Calculated properties

## pair of neutral P and Mn atoms in vacuum, lowest electronic state found, relative to the separate atoms
scalar-relativistic PBE0 results
remark: not checked against measurements
two-body interaction energy at 1.8 Å separation: -0.317 eV
two-body interaction energy at 2 Å separation: -1.396 eV

## pair of neutral Sc and Fe atoms in vacuum, lowest electronic state found, relative to the separate atoms
scalar-relativistic MP2 results
remark: not checked against measurements; less sure, as one determinant describes the pair poorly; far from CCSD(T), as second order isn't enough
two-body interaction energy at 1.5 Å separation: 0.531 eV
two-body interaction energy at 1.6 Å separation: -4.253 eV
two-body interaction energy at 1.8 Å separation: 2.223 eV

## an isolated pair of neutral S and Ti atoms, lowest electronic state found, relative to the separate atoms
scalar-relativistic r2SCAN results
remark: not checked against measurements
two-body interaction energy at 0.45 Å separation: 1040.9 eV
two-body interaction energy at 0.5 Å separation: 780.2 eV
two-body interaction energy at 0.6 Å separation: 467.0 eV
two-body interaction energy at 0.7 Å separation: 298.2 eV

## pair of neutral O and F atoms in vacuum, lowest electronic state found, relative to the separate atoms
scalar-relativistic PBE0 results
remark: not checked against measurements
two-body interaction energy at 0.3 Å separation: 769.8 eV
two-body interaction energy at 0.35 Å separation: 534.0 eV
two-body interaction energy at 0.4 Å separation: 373.7 eV
two-body interaction energy at 0.45 Å separation: 263.8 eV
two-body interaction energy at 0.5 Å separation: 186.7 eV
two-body interaction energy at 0.6 Å separation: 94.27 eV

## pair of neutral Ca and Sr atoms in vacuum, lowest electronic state found, relative to the separate atoms
scalar-relativistic MP2 results
remark: not checked against measurements
two-body interaction energy at 1.5 Å separation: 26.12 eV
two-body interaction energy at 1.6 Å separation: 19.37 eV
two-body interaction energy at 1.8 Å separation: 11.26 eV
two-body interaction energy at 2 Å separation: 7.172 eV
two-body interaction energy at 2.2 Å separation: 4.889 eV
two-body interaction energy at 2.4 Å separation: 3.687 eV

## pair of neutral Kr and Rh atoms in vacuum, lowest electronic state found, relative to the separate atoms
scalar-relativistic MP2 results
remark: not checked against measurements
two-body interaction energy at 1 Å separation: 186.4 eV
two-body interaction energy at 1.1 Å separation: 116.6 eV
two-body interaction energy at 1.2 Å separation: 73.53 eV
two-body interaction energy at 1.3 Å separation: 46.84 eV
two-body interaction energy at 1.4 Å separation: 29.95 eV
two-body interaction energy at 1.5 Å separation: 19.10 eV

## pair of neutral Al and W atoms in vacuum, lowest electronic state found, relative to the separate atoms
scalar-relativistic MP2 results
remark: not checked against measurements
two-body interaction energy at 0.25 Å separation: 9076.8 eV
two-body interaction energy at 0.3 Å separation: 5763.6 eV
two-body interaction energy at 0.6 Å separation: 757.8 eV
two-body interaction energy at 0.7 Å separation: 445.0 eV
two-body interaction energy at 0.8 Å separation: 278.5 eV

## an isolated pair of neutral Se and Ta atoms, lowest electronic state found, relative to the separate atoms
scalar-relativistic ωB97M-V results
remark: not checked against measurements
two-body interaction energy at 0.8 Å separation: 500.3 eV
two-body interaction energy at 0.9 Å separation: 307.8 eV